Calculated properties

| Compound | Symmetry | Case | Functional | Remark | Result |
|---|---|---|---|---|---|
| rhombohedral Li2Y2Ge2Mo9O24 | #160 | - | r2SCAN+rVV10 | - | calculated density 5.56 g/cm^3; atomization energy per atom 5.98 eV per atom |
| orthorhombic PbPd2TiO5 | #51 | - | r2SCAN | - | calculated density 7.87 g/cm^3; atomization energy per atom 4.94 eV per atom |
| BiAl3Te6 | P1 | - | r2SCAN+rVV10 | - | calculated density 5.35 g/cm^3; formation energy with respect to competing phases 22 meV/atom |
| tetragonal Ca4O3 | #123 | - | r2SCAN | - | calculated smallest direct band-gap energy Eg,dir 0.30 eV |
| hexagonal CsCr2OsO6 | #182 | - | r2SCAN | - | magnetisation μ_0M computed with the r²SCAN functional 0.00 T |
| tetragonal sodium niobate (NaNbO3) | #80 | - | DD-r2SCANH with spin-orbit coupling | - | DD-r2SCANH minimum direct gap minus fundamental gap 0.05 eV |
| trigonal Ni2CuC2 | #164 | - | r2SCAN | - | formation energy 0.02 eV per atom |
| rhombohedral Ga2V2S5 | #160 | - | r2SCAN | - | formation energy -1.06 eV per atom |
| tetragonal La3Mn2N6(001) | #139 | - | r2SCAN | - | E_vac − EF 2.91 eV |
| rhombohedral MnTcO3(0001) | #161 | - | r2SCAN | may be polar | surface energy 1.48 J/m² |
| orthorhombic GeIr2O7 | #20 | - | r2SCAN | - | magnetic moment 0.00 μB per atom |
| trigonal Zr2N2Te | #164 | - | r2SCAN+rVV10 | - | modulus of elasticity in shear 74 GPa; modulus of elasticity in tension 190 GPa |
| orthorhombic BiAl3Te3 | #20 | light: 520, lifetime: 1, gap: HSE06, bands: semilocal | a photovoltaic cell's simulation (drift-diffusion, with HSE06's gap and AMSET on r2SCAN's bands) | - | optical-to-electrical conversion efficiency under 520 nm laser irradiation 39.1 %; Voc under 520 nm laser irradiation 1.12 V; Isc per watt of incident laser power at 520 nm 412 mA/W; fill factor under 520 nm laser illumination 85 % |
| W3Co2Al | P4/mmm | - | r2SCAN | - | formation energy -0.08 eV per atom |
| monoclinic Mo5O14Cl2 | #4 | - | HSE06 | - | calculated smallest direct band-gap energy Eg,dir 2.94 eV |
| tetragonal LuCoC | #123 | - | r2SCAN | - | largest local moment 1.24 Bohr magnetons; volume magnetization μ0M 0.00 T; absolute spin polarisation at the Fermi level 0.00 %; magnetic energy difference ΔE = E_other − EFM (lowest-energy other order) -33 meV per magnetic atom |
| trigonal Ta6MnCo9Si2 | #164 | - | r2SCAN | - | calculated density 12.66 g/cm^3; formation energy with respect to competing phases 60 meV/atom; atomization energy per atom 6.01 eV per atom; electronic DOS g(EF) 0.82 per eV per atom |
| monoclinic NiSb3O6 | #13 | - | r2SCAN+U+rVV10 | - | magnetic moment 0.00 μB per atom |
| tetragonal Ba122 (BaFe2As2) | #139 | - | r2SCAN | - | modulus of elasticity in shear 36 GPa; modulus of elasticity in tension 90 GPa |
| orthorhombic Cu2MnHfS4 | #26 | - | r2SCAN+rVV10 | - | average volume per atom 18.0 Å³ per atom |
| CeYPaO6 | Imm2 | - | r2SCAN | - | bulk modulus K 202 GPa |
| chalcopyrite CdGeAs2 | I-42d | (100) surface | r2SCAN+rVV10 | - | surface energy 0.80 J/m² |
| tetragonal Ba2CrMn2P2O2 | #139 | - | r2SCAN | - | calculated density 5.28 g/cm^3; formation energy with respect to competing phases -22 meV/atom; atomization energy per atom 4.64 eV per atom |
| tetragonal CuInAlTe4 | #129 | - | r2SCAN+rVV10 | - | magnetic moment 0.00 μB per atom |
| WMnCo2 | Cmcm | no spin | r2SCAN | - | average volume per atom 11.6 Å³ per atom |
| orthorhombic Ti5VCrSb | #25 | - | r2SCAN | - | modulus of elasticity in shear 54 GPa; modulus of elasticity in tension 139 GPa |
| orthorhombic Ta2Mn4Al3C3 | #63 | double counting: fixed, bands: r2scan, kelvin: 600 | r2SCAN+DMFT at 600 K with a fixed double counting | - | magnetic-ion character at the poorer band edge in DMFT, set to 0 if gapless or if a wide band determines the gap 0.00 % |
| rhombohedral Cs4CI3 | #166 | - | r2SCAN | - | formation energy -1.26 eV per atom |
| hexagonal Ti3AuSb5 | #193 | - | r2SCAN+rVV10 | - | calculated density 8.27 g/cm^3; formation energy with respect to competing phases 420 meV/atom; atomization energy per atom 3.65 eV per atom; electronic DOS g(EF) 0.57 per eV per atom |
| monoclinic Bi2SiS5 | #14 | - | r2SCAN+rVV10 | - | formation energy -0.52 eV per atom |
| tetragonal Y2Sb3 | #129 | nonmagnetic calculation | r2SCAN+rVV10 | - | calculated density 6.37 g/cm^3; atomization energy per atom 4.42 eV per atom; electronic DOS g(EF) 0.559 per eV per atom |
| rhombohedral PdSnF6 | #148 | - | r2SCAN | - | calculated smallest direct band-gap energy Eg,dir 2.40 eV |